Simulation summary

## tetragonal tin germanide Sn5Ge7 (#115), Sb_Ge (site 4 of 4), 1 in 14
TM results
remark: doubtful: it includes the strain energy of another functional's geometry
energy of substitution: 0.5 eV

## orthorhombic La2Pd4As3Te (#21), Pb_As (5-fold site), 1 in 9
DFT (r2SCAN) results
energy of substitution: 0.8 eV

## trigonal In6Se5S (#156), P_S, 1 in 4
vdW-DF-cx results
remark: doubtful: it includes the strain energy of another functional's geometry
energy of substitution: 1.9 eV

## Mg2Cd2S3Te (P3m1), P substituting for Te, 1 in 4
BEEF-vdW results
energy of substitution: 0.9 eV

## r-TiAl2, Hg_Al (next to 6 Al and 6 Ti), 1 in 16
DFT (PBEsol) results
energy of substitution: 0.6 eV

## Ti2Ge (I4/mcm), In substituting for Ge, 1 in 8
TM results
remark: doubtful: it includes the strain energy of another functional's geometry
energy of substitution: 2.5 eV

## rhombohedral SrCa2Pt9 intermetallic (#166), Zr_Sr, 1 in 4
vdW-DF2 results
remark: doubtful: it includes the strain energy of another functional's geometry
energy of substitution: 1.3 eV

## trigonal tin silicide SnSi5 (#156), Al_Si (site 1 of 10), 1 in 30
PET-OMAD-S (machine-learned potential) results
energy of substitution: 0.4 eV

## monoclinic V5Al3 intermetallic (#12), W_V (next to 4 Al and 8 V), 1 in 20
r2SCAN+SOC results
remark: doubtful: it includes the strain energy of another functional's geometry
energy of substitution: 0.4 eV

## monoclinic In5AlN3As3 (#8), Si_As (site 2 of 3), 1 in 9
mBEEF results
remark: doubtful: it includes the strain energy of another functional's geometry
energy of substitution: 1.7 eV

## orthorhombic strontium hafnium oxide SrHfO3 (#63), Rb_Sr (4-fold site), 1 in 8
vdW-DF-C09 results
remark: doubtful: it includes the strain energy of another functional's geometry
energy of substitution: 4.7 eV

## C11b Cr2Al, Hf_Cr, 1 in 18
r2SCAN+rVV10 results
energy of substitution: 1.1 eV

## 2H-NbSe2, Bi_Se, 1 in 36
BEEF-vdW results
remark: doubtful: it includes the strain energy of another functional's geometry
energy of substitution: 1.7 eV

## hexagonal ordered In0.25Ga0.75Te (#186), Sn_Ga (site 1 of 3), 1 in 18
HSE06+D3(BJ) results
remark: doubtful: it includes the strain energy of another functional's geometry
energy of substitution: 1.3 eV

## wurtzite-stannite Cu2HgSiS4, Mn_Hg, 1 in 4
r2SCAN+rVV10 results
energy of substitution: -1.7 eV

## orthorhombic ordered Ta0.375Nb0.625P (#38), W_Nb (site 3 of 4), 1 in 10
DFT (LDA) results
remark: doubtful: it includes the strain energy of another functional's geometry
energy of substitution: 1.0 eV

## tetragonal HfIrAl5 intermetallic (#123), Ti_Hf, 1 in 4
PET-OMat-S (machine-learned potential) results
energy of substitution: 0.2 eV

## As8Se3 (R-3m), P substituting for Se (6-fold site), 1 in 12
DFT (LDA) results
remark: doubtful: it includes the strain energy of another functional's geometry
energy of substitution: 0.8 eV

## monoclinic HgCN2 (#14), Sb_Hg, 1 in 8
rVV10 results
energy of substitution: 0.1 eV

## tetragonal Ca2PdIn intermetallic (#123), Cd_In, 1 in 8
r2SCAN+SOC results
remark: doubtful: it includes the strain energy of another functional's geometry
energy of substitution: 0.3 eV

## tetragonal Ir2AuZn3 intermetallic (#123), Mg_Zn (next to 4 Au, 4 Ir and 6 Zn), 1 in 12
PET-OMat-S (machine-learned potential) results
energy of substitution: -0.5 eV

## monoclinic indium gold antimonide InAu2Sb (#6), Cd_In, 1 in 8
PET-OMat-S (machine-learned potential) results
energy of substitution: 0.2 eV

## tetragonal MnCoNi2 intermetallic (#123), vanadium-on-Mn substitution, 1 in 8
DFT (PBEsol) results
energy of substitution: -0.9 eV

## orthorhombic FeNi5 intermetallic (#38), Pt_Fe, 1 in 6
PET-OMat-S (machine-learned potential) results
energy of substitution: 0.0 eV

## gamma′-Ni3Al, Zn_Ni, 1 in 24
DFT (PBEsol) results
energy of substitution: -0.1 eV

## BeTe (R-3m), Bi substituting for Te, 1 in 26
HSE06+D3(BJ) results
remark: doubtful: it includes the strain energy of another functional's geometry
energy of substitution: 2.4 eV

## trigonal hafnium tantalum vanadium carbide Hf2Ta3VC6 (#156), Ti_Hf (site 2 of 2), 1 in 8
DFT (PBEsol) results
energy of substitution: 0.1 eV

## hexagonal Co2Al5 intermetallic (#194), Mo_Al (next to 6 Al and 6 Co), 1 in 20
DFT (PBEsol) results
energy of substitution: 1.5 eV

## monoclinic ordered PbS0.25Se0.5Te0.25 (#10), I_Te, 1 in 4
DFT (r2SCAN) results
energy of substitution: 0.3 eV

## chalcopyrite CuAlTe2, Pt_Al, 1 in 10
SevenNet-0 (machine-learned potential) results
energy of substitution: 0.7 eV

## Y4N3 (Pm-3m), O substituting for N, 1 in 24
MACE-MPA-0 (machine-learned potential) results
energy of substitution: -3.0 eV

## cubic strontium copper oxide SrCu3O4 (#223), In_Cu, 1 in 12
r2SCAN+SOC results
energy of substitution: -1.3 eV